Simulation summary

| Crystal | Case | Functional | Entropy at 298 K and 1 bar relative to the separated reactants [J/(mol K)] | Total Hirshfeld charge on the first reactant's atoms [e] |
|---|---|---|---|---|
| reactant complex (RC) for NbI5 + HN(CH3)2 → Nb(N(CH3)2)I4 + HI (protolysis, gas phase) | singlet | ωB97X-D3(BJ) | -182.8 | -0.14 |